Computed values

[HISS] F on O's site in amorphous InGaZnO4 (cooled at 270 K/ps), at an O site originally bonded to Ga at 1.89 Å, Zn at 2.04 Å, Zn at 2.04 Å, Zn at 2.10 Å, Fermi level at the conduction band minimum, against ½F2 and ½O2 (remark: a learned potential made the glass; not checked against measurements; one site in one model; may include the glass's own relaxation): formation energy (charge +1) = -0.86 eV
[CCSD(T)//ωB97X-D3(BJ)] gaseous P4, name: tetraphosphorus (remark: not checked against measurements): adiabatic ionization energy = 9.12 eV, adiabatic electron affinity = 0.22 eV, anion vertical detachment energy = 1.27 eV
[r²SCAN+rVV10] amorphous HfO2 with 6.7 OH per nm², reaction O-[C3H9Si]* + HfCp2Cl2 → O-Hf(C5H5)2Cl* + [C3H9Si]Cl (HfCp2Cl2 = dichlorobis(cyclopentadienyl)hafnium) at a full inhibitor layer of (dimethylamino)trimethylsilane (bound by SiMe3(NMe2) + H* → SiC3H9* + C2H7N; 2.5 per nm²), 1.19 nm² cell (remark: not checked against measurements; one patch of a glass that a learned potential made): reaction energy (from the separated reactants to the separated products) = 0.17 eV
[scalar-relativistic r²SCAN] an isolated pair of neutral O and As atoms, lowest electronic state found, positive if the As end is positive: dipole moment (0.45 Å apart) = -0.59 D, dipole moment (0.5 Å apart) = 0.35 D, dipole moment (0.6 Å apart) = -4.26 D, dipole moment (0.7 Å apart) = -3.33 D, dipole moment (0.8 Å apart) = -1.97 D, dipole moment (0.9 Å apart) = -1.20 D
[a collision-limit estimate on r²SCAN-D4//PBE0-D3(BJ)] gas-phase reaction BH3(CO) → BH3 + CO (remark: not checked against measurements): log10 of an upper bound on the high-pressure rate constant in s⁻¹ (200 °C) = 0.5, log10 of an upper bound on the high-pressure rate constant in s⁻¹ (300 °C) = 3.4, log10 of an upper bound on the high-pressure rate constant in s⁻¹ (400 °C) = 5.4
[r²SCAN+rVV10] bare RuAl(110), N atom (bonded to 2 C and Hf, and to Ru of the surface; one of 2 alike) of intact adsorbed HfCp(NMe2)3, coverage 1.00 per nm² (remark: partly dissociated, with a bond stretched by over 18%; at best metastable, as a reacted form is lower): shortest bond length N-C = 1.46 Å, longest bond length N-C = 1.47 Å, bond length N-Hf = 2.13 Å, bond length N-Ru (to the surface) = 2.25 Å, height above the adsorbate-free surface's top heavy atom = 2.4 Å
[PBEsol + Boltzmann transport] V3B2 (P4/mbm, tetragonal) (remark: the same calculation in r2SCAN missed its lab check): phonon-limited resistivity at 673 K (along a) = 32.2 μΩ cm, phonon-limited resistivity at 673 K (along c) = 19.1 μΩ cm, phonon-limited resistivity at 673 K (averaged over directions) = 26.2 μΩ cm
[r²SCAN+rVV10] single adatom of Mo on Co(0001) with one quarter of its top-layer sites taken by Si (remark: this method missed its lab check on metal adatoms; the added element's arrangement is assumed): adsorption energy from the free atom (negative if bound) = -2.741 eV